Crystal & Space group & Case & Functional & Remark & Result \\
\hline
silicon (Si) & - & Sb_Si–H_i pair, charge 0, atom: Sb with 4 Si at 2.56 to 2.88 Å, part of the defect & PBEsol ΔSCF on r2SCAN geometries & such values missed their lab check, which had only other elements; one k-point can split like atoms by about 0.3 eV & Sb 3d core-level shift with respect to Sb_Si in the +1 charge state -0.81 eV \\
rutile tin dioxide & P42/mnm, tetragonal & Sb_Sn–v_O pair, charge +1, atom: Sb with 5 O at 2.07 to 2.13 Å, part of the defect & HSE06 ΔSCF on r2SCAN geometries & such values missed their lab check, which had only other elements & Sb 3d core-level shift with respect to Sb_Sn in the +1 charge state -1.22 eV \\